DFT results

Cu3GeP7 in P21/m by r2SCAN meta-GGA → density 4.39 g/cm³, energy above competing phases 24 meV/atom, cohesive energy 3.71 eV/atom
Zr2GaC in P63/mmc, interstitial Br by r2SCAN meta-GGA → change of the cell's net moment with one Br atom added 0.00 μB
(011̄1)-oriented anti-CdI2-type Ta₂C surface by r2SCAN meta-GGA → adsorption energy of H by r2SCAN -1.47 eV
monoclinic Cu₁₆Cd₇Si₉Se₂₄S₈ in Cm, monoclinic, nonmagnetic calculation by r2SCANh → energy of formation -0.53 eV/atom
Er₂Hf₂O₇ pyrochlore by r2SCAN meta-GGA → volume 12.8 Å³/atom
(111)-oriented monoclinic TlAgCdTe₃ surface in Cm, monoclinic by r2SCAN+rVV10 → surface energy 0.40 J/m2
TiRu4Al3 in Im-3m, (110) surface by RPBE → adsorption energy of H by RPBE -0.70 eV
trigonal Sr₄Ta₂O₉ in P3̄c1, trigonal by r2SCAN+rVV10 → density 6.28 g/cm³, energy above competing phases 51 meV/atom, cohesive energy 6.62 eV/atom
monoclinic ordered Hg₀.₅Cd₀.₅O in C2/m, monoclinic by r2SCAN meta-GGA → calculated least direct gap's slope with the logarithm of the volume -2.18 eV
(130)-oriented orthorhombic TiSnO₄ surface in Cmmm, orthorhombic by r2SCAN+rVV10 → surface energy 1.54 J/m2
(010)-oriented orthorhombic EuSi surface in Cmcm, orthorhombic by r2SCAN meta-GGA → adsorption energy of whole N2 in r2SCAN -0.57 eV
triclinic CaZrGeO₅ in P1̄, triclinic by r2SCAN meta-GGA → density 4.43 g/cm³, energy above competing phases 13 meV/atom, cohesive energy 6.18 eV/atom
rhombohedral ordered SrTe₀.₅S₀.₅ in R3̄m, rhombohedral by r2SCAN+rVV10 → volume 31.8 Å³/atom
triclinic Mg₃(PO₄)₂ in P1̄, triclinic by HSE06 hybrid DFT → calculated band gap 7.06 eV
cubic PbSi₅₃ in F4̄3m, cubic by r2SCANh → energy of formation 0.03 eV/atom
Ag16AuSn7Te8S16 in Cm, (100) surface by r2SCAN+rVV10 → surface energy 0.37 J/m2